the reaction MoI4* + H* → MoI3* + HI* on Si-terminated tetragonal MoSi2(112) precovered with 7.3 H per nm², 1.24 nm² cell by rev-vdW-DF2 (remark: this method missed its lab check on clean surfaces' barriers; the surface itself rearranges; the layer rearranges into a higher form than its reference, and a lower one may exist; the clean surface was searched harder than the layer; only an estimate, as no saddle converged) → coverage-induced shift of the transition-state energy from its clean-surface value, both relative to the gas phase 1.94 eV
dissociation of adsorbed N2H4 to adsorbed NH2NH and H on Ir(111) with 3.1 preadsorbed acetylacetonate ligands per nm², 1.61 nm² cell, acac: acetylacetonate by optB88-vdW//rev-vdW-DF2 (remark: the same calculation in rev-vdW-DF2 missed its lab check on clean surfaces' barriers; the layer has a lower arrangement that the search missed; the barrier may be too high, as the path starts above the reactants' lowest state; the search may have missed a lower arrangement of the layer; the clean surface's cell may differ in width) → coverage-induced shift of the transition-state energy from its clean-surface value, both relative to the gas phase 0.49 eV
the reaction IrCl(CO)3* → Ir(CO)3* + Cl* on Si-terminated IrSi(011) (axes b < a < c) precovered with 19.1 Ir per nm², 1.57 nm² cell by rev-vdW-DF2 (remark: this method missed its lab check on clean surfaces' barriers; the clean surface's value is doubtful; it binds differently on the clean surface) → coverage-induced shift of the transition-state energy from its clean-surface value, both relative to the gas phase -0.79 eV
CH3CH(CH3)OH* → CH3CH(CH2)OH* + H* on ethylbenzene-precovered Mo(110) (1.7 molecules/nm²), 1.75 nm² cell, PhEt: ethylbenzene by optB88-vdW//rev-vdW-DF2 (remark: the same calculation in rev-vdW-DF2 missed its lab check on clean surfaces' barriers; the search may have missed a lower arrangement of the layer; the clean surface's cell may differ in width) → coverage-induced shift of the transition-state energy from its clean-surface value, both relative to the gas phase 0.22 eV
reaction RuCp2* + O* → Ru(cyclo[CCHCHCHCH])(Cp)* + OH* on Ru(10-15) precovered with 8.9 O per nm², 1.69 nm² surface supercell by optB88-vdW//rev-vdW-DF2 (remark: the same calculation in rev-vdW-DF2 missed its lab check on clean surfaces' barriers; the layer has a lower arrangement that the search missed; the barrier may be far too high, as the path may not begin at the reactant's lowest pose; the layer rearranges into a higher form than its reference, and a lower one may exist; the search may have missed a lower arrangement of the layer; the clean surface's cell may differ in width) → coverage-induced shift of the transition-state energy from its clean-surface value, both relative to the gas phase 2.53 eV
reaction Pt(CH3)3(Cp)* → Pt(CH3)3* + (Cp)* on Si-terminated PtSi(011) (axes b < a < c) precovered with 3.8 N(CH3)2 per nm², 1.58 nm² surface supercell by r²SCAN+rVV10//rev-vdW-DF2 (remark: the same calculation in rev-vdW-DF2 missed its lab check on clean surfaces' barriers; the clean surface's value is doubtful; DFT didn't follow the whole path; it binds differently on the clean surface) → coverage-induced shift of the transition-state energy from its clean-surface value, both relative to the gas phase 0.72 eV
elementary step NbBr5* → NbBr4* + Br* on the Si termination of NbSi2(10-12) at 5.2 nm⁻² I precoverage, 1.53 nm² surface supercell by RPBE//rev-vdW-DF2 (remark: the saddle has no imaginary mode on a rigid slab; the surface itself rearranges; the layer rearranges into a higher form than its reference, and a lower one may exist; it binds differently on the clean surface) → coverage-induced shift of the transition-state energy from its clean-surface value, both relative to the gas phase 4.14 eV
Si3H8* dissociation into SiH3SiHSiH3* and H* on the Si-terminated (112) surface of tetragonal WSi2 with 12.9 preadsorbed O atoms per nm², 1.24 nm² surface supercell by RPBE//rev-vdW-DF2 (remark: the surface itself rearranges; may include a further rebuilding of the surface; it binds differently on the clean surface) → coverage-induced shift of the transition-state energy from its clean-surface value, both relative to the gas phase 1.16 eV
H2* + Cl* → HCl* + H* on Al/Sc-terminated Al3Sc(111) with a Cl precoverage of 8.6 per nm², 1.16 nm² surface supercell by rev-vdW-DF2 (remark: this method missed its lab check on clean surfaces' barriers; it binds differently on the clean surface) → coverage-induced shift of the transition-state energy from its clean-surface value, both relative to the gas phase 0.69 eV
the reaction Al(CH3)3* → Al(CH3)2* + CH3* on Al/Rh-terminated RhAl(110) precovered with 3.0 PF3 per nm², 1.01 nm² cell by optB88-vdW//rev-vdW-DF2 (remark: the same calculation in rev-vdW-DF2 missed its lab check on clean surfaces' barriers; the clean surface's value is doubtful) → coverage-induced shift of the transition-state energy from its clean-surface value, both relative to the gas phase 0.20 eV
SiH4* dissociation to SiH3* + H* on the Ru/Si termination of CsCl-type RuSi(110), Si-precovered at 14.4 nm⁻², 0.97 nm² surface supercell by optB88-vdW//rev-vdW-DF2 (remark: the same calculation in rev-vdW-DF2 missed its lab check on clean surfaces' barriers; the surface itself rearranges; it binds differently on the clean surface) → coverage-induced shift of the transition-state energy from its clean-surface value, both relative to the gas phase 1.66 eV
TiF4* → TiF3* + F* over Al-terminated Al3Ti(110) in the presence of 5.7 C2H5 per nm², 1.4 nm² surface supercell by rev-vdW-DF2 (remark: this method missed its lab check on clean surfaces' barriers; the barrier may be too high, as the path starts above the reactants' lowest state; the saddle has no imaginary mode on a rigid slab; the layer rearranges into a higher form than its reference, and a lower one may exist) → coverage-induced shift of the transition-state energy from its clean-surface value, both relative to the gas phase 1.37 eV
reaction Rh(EtCp)(cod)* → Rh(cyclo[CH2CH2CHCHCH2CHCHCH])(EtCp)* + H* on Rh(111) precovered with 1.3 (EtCp) per nm², 1.57 nm² cell, cod: 1,5-cyclooctadiene by RPBE//rev-vdW-DF2 → coverage-induced shift of the transition-state energy from its clean-surface value, both relative to the gas phase 0.53 eV
the reaction TaCl* → Ta* + Cl* on Al-terminated Al3Ta(110) precovered with 8.6 C per nm², 1.4 nm² cell by optB88-vdW//rev-vdW-DF2 (remark: the same calculation in rev-vdW-DF2 missed its lab check on clean surfaces' barriers; the layer has a lower arrangement that the search missed; the saddle has no imaginary mode on a rigid slab; the surface itself rearranges; may include a further rebuilding of the surface) → coverage-induced shift of the transition-state energy from its clean-surface value, both relative to the gas phase -2.77 eV
surface reaction SiH2SiH2(a) → 2 SiH2(a) on Si-terminated Mo3Si (110) precovered with 5.9 O per square nanometre, 1.35 nm² surface supercell by RPBE//rev-vdW-DF2 (remark: the saddle has no imaginary mode on a rigid slab; the layer rearranges into a higher form than its reference, and a lower one may exist) → coverage-induced shift of the transition-state energy from its clean-surface value, both relative to the gas phase 0.05 eV
the reaction SiH3N(CH3)2* → N(CH3)2* + SiH3* on Si-terminated TaSi2(10-12) precovered with 7.9 CH3 per nm², 1.53 nm² cell by rev-vdW-DF2 (remark: this method missed its lab check on clean surfaces' barriers; the layer has a lower arrangement that the search missed; the saddle has no imaginary mode on a rigid slab; the surface itself rearranges; the layer rearranges into a higher form than its reference, and a lower one may exist; it binds differently on the clean surface) → coverage-induced shift of the transition-state energy from its clean-surface value, both relative to the gas phase 2.30 eV
SiCl4* → SiCl3* + Cl* on Co/Si-terminated CoSi(100) with 3.4 preadsorbed CH2CHCH2 per nm², 1.17 nm² surface supercell by r²SCAN+rVV10//rev-vdW-DF2 (remark: the same calculation in rev-vdW-DF2 missed its lab check on clean surfaces' barriers; the energy of spin polarization is rev-vdW-DF2's; the layer rearranges into a higher form than its reference, and a lower one may exist; the slab's lower magnetic state isn't used; it binds differently on the clean surface) → coverage-induced shift of the transition-state energy from its clean-surface value, both relative to the gas phase 0.86 eV
reaction Cu(P(CH3)3)(acac)* + H* → Cu(P(CH3)3)* + Hacac* on Al-terminated θ-CuAl2(001) precovered with 16.4 H per nm², 1.83 nm² cell, Hacac: acetylacetone (enol), acac: acetylacetonate by rev-vdW-DF2 (remark: this method missed its lab check on clean surfaces' barriers; the barrier may be far too high, as the path may not begin at the reactant's lowest pose; the surface itself rearranges; the layer rearranges into a higher form than its reference, and a lower one may exist; may include a further rebuilding of the surface; the clean surface was searched harder than the layer; only an estimate, as no saddle converged; the clean surface's cell may differ in width; the clean surface's value is doubtful) → coverage-induced shift of the transition-state energy from its clean-surface value, both relative to the gas phase 1.95 eV
reaction Ni(iPr-dad)2* → Ni(iPr-dad)* + iPr-dad* on Ni/Si-terminated NiSi(111) precovered with 2.6 Si per nm², 1.54 nm² cell, iPr-dad: 1,4-diisopropyl-1,4-diazabutadiene by RPBE//rev-vdW-DF2 (remark: the saddle has no imaginary mode on a rigid slab; the surface itself rearranges; the clean surface's value is doubtful; DFT didn't follow the whole path; it binds differently on the clean surface) → coverage-induced shift of the transition-state energy from its clean-surface value, both relative to the gas phase 0.06 eV
scission of SiH3N(CH3)2* into N(CH3)2* and SiH3* on Si-terminated TiSi2 (111) in the C54 structure, precovered with 4.4 CH3CH(CH3)O per nm², 1.36 nm² surface supercell by r²SCAN+rVV10//rev-vdW-DF2 (remark: the same calculation in rev-vdW-DF2 missed its lab check on clean surfaces' barriers; the layer has a lower arrangement that the search missed; the surface itself rearranges; counts from the reactant's rearranged layer; the top may be too high, as its layer is in a higher form than the reactant's; the search may have missed a lower arrangement of the layer; it binds differently on the clean surface; the clean surface's value is doubtful) → coverage-induced shift of the transition-state energy from its clean-surface value, both relative to the gas phase 3.34 eV
reaction NiCp(NO)* → Ni(NO)* + (Cp)* on Si-terminated NiSi2(111) precovered with 5.2 I per nm², 1.15 nm² surface supercell by rev-vdW-DF2 (remark: this method missed its lab check on clean surfaces' barriers; it binds differently on the clean surface) → coverage-induced shift of the transition-state energy from its clean-surface value, both relative to the gas phase 1.35 eV